Simulation summary

Compound & System & Functional & Remark & Result \\
\hline
one Co adatom on freestanding intact graphene with the in-plane lattice expanded by 2% biaxially & - & r2SCAN+rVV10 & not checked against measurements; assumes that the spin changes freely & energy barrier for passing through the monolayer from the landing site 6.63 eV \\
N2 adsorbed on θ-CuAl2(001) with Al termination & - & detailed balance with unit sticking on optB88-vdW//rev-vdW-DF2 & the same calculation in rev-vdW-DF2 missed its lab check on binding energies; the surface itself rearranges & log10(k_des/s⁻¹) at 200 °C 10.4; log10(k_des/s⁻¹) at 300 °C 11.5; log10(k_des/s⁻¹) at 400 °C 12.2 \\
borophosphosilicate glass with three B and two P to 14 Si (modelled as Si28B6P4O75) & one H2 molecule & rev-vdW-DF2 on r2SCAN+rVV10 geometries & not checked against measurements; the glass is a bond-switching model & insertion energy at the most favorable site (from the gas phase, negative when bound, median across 5 cells) -0.14 eV \\
MgO & H_O defect, q = +1, no scattering by free electrons or holes & HSE06 (partly with r2SCAN force constants) + T-matrix and Boltzmann transport & the same calculation in r2SCAN missed its lab check on dopants that give free carriers; the defect's scattering is probably a little low & lattice thermal conductivity κL (300 K, 1e17 defects/cm³) 54.9 W/mK; phononic thermal conductivity at room temperature with 1 × 10¹⁸ defects per cubic centimeter 54.8 W/mK; phonon thermal conductivity at room temperature and a defect density of 1 × 10¹⁹ cm⁻³ 54.2 W/mK; lattice contribution to the thermal conductivity at room temperature with 1 × 10²⁰ defects per cm³ 49.5 W/mK; lattice thermal conductivity κL (300 K, 1e21 defects/cm³) 32.4 W/mK \\
otherwise H-covered Si(110) & reaction SiH3Cl(g) → SiH2Cl* + H* (dissociative adsorption) at two bonded surface atoms (bare Si and bare Si), 1.25 nm² cell & transition-state theory on HSE06-D3(BJ)//r2SCAN+rVV10 with a CCSD(T) cluster correction & r2SCAN+rVV10 missed its lab check on barriers & log rate (base 10, s⁻¹ per free site) with the gas at 1 Torr as the initial state, at 400 °C 1.6; log rate (base 10, s⁻¹ per free site) with the gas at 1 Torr as the initial state, at 600 °C 1.6; log rate (base 10, s⁻¹ per free site) with the gas at 1 Torr as the initial state, at 800 °C 1.6; log rate (base 10, s⁻¹ per free site) with the gas at 1 Torr as the initial state, at 1000 °C 1.7; log10(k/s⁻¹) from the adsorbed state at 400 °C 9.9; log10(k/s⁻¹) from the adsorbed state at 600 °C 10.4 \\
gas-phase reaction BiEt3 + NH3 → BiEt2(NH2) + C2H6 & - & CCSD(T)//PBE0-D3(BJ) & not checked against measurements & 298 K reaction enthalpy -6.4 kJ/mol \\
single Ru adatom on a monolayer of Ru adopting the in-plane lattice of Rh(111) & - & r2SCAN+rVV10 & not checked against measurements; the program warned about an electronic state; functionals disagree on its spin; the slab's magnetism may be an artefact; the added element's arrangement is assumed & adatom migration barrier for hopping in the most favourable direction 0.414 eV \\
bare (111) face of copper & inhibitor layer of pentanenitrile (bound by BuCN → C5H8N* + ½ H2), 1.48 nm² surface unit cell & rev-vdW-DF2//r2SCAN+rVV10 & r2SCAN+rVV10 missed its lab check on layers' densities and losses; the full layer is unfavourable at 200 °C and 100 Pa; this layer may not form & maximum coverage before sites run out or added molecules gain over 0.5 eV less than the first 6.1 molecules per nm² \\
O-deficient, Sm-doped monoclinic ZrO2 (P21/c), 18.8% of cation sites holding Sm and 4.69% of O sites empty for charge neutrality & unstressed, disorder represented by a single Zr26Sm6O61 quasirandom cell & HSE06 & not checked against measurements & pseudocubic lattice parameter, shortest axis 5.238 Å; intermediate pseudocubic lattice constant 5.248 Å; longest pseudocubic lattice parameter 5.374 Å \\
carbon solute at the Σ3[1-10](111) symmetrical tilt grain boundary in body-centered cubic molybdenum & Γ = 1/0.69 atoms/nm² & PBEsol & only its sign in r2SCAN was checked against measurements & Rice-Wang strengthening energy per solute atom (positive = strengthening, negative = embrittling), solute in its most stable site on either fracture surface 1.01 eV \\
gas-phase dissociative electron attachment e⁻ + InH2(OEt) → InH(OEt)⁻ + H & - & CCSD(T)//ωB97X-D3(BJ) & not checked against measurements & thermochemical threshold at 0 K 1.05 eV \\
Si0.5Ge0.5(100)-2×1 surface with one hydrogen atom bonded to each end of every dimer & reaction SiH4 → SiH3* + H* (opening one of the surface's Si-Ge bonds), 1.22 nm² surface unit cell, gas-phase pressure of 10 Pa & transition-state theory on HSE06-D3(BJ)//r2SCAN+rVV10 & r2SCAN+rVV10 missed its lab check on sticking probabilities; one random arrangement of the alloy; with estimated vibrations & log₁₀ of the net reaction rate per surface site (s⁻¹) at 150 °C, side reactions ignored -19.3; log₁₀ of the net reaction rate per surface site (s⁻¹) at 250 °C, side reactions ignored -15.0; log₁₀ of the net reaction rate per surface site (s⁻¹) at 350 °C, side reactions ignored -12.2; log₁₀ of the net reaction rate per surface site (s⁻¹) at 450 °C, side reactions ignored -10.1 \\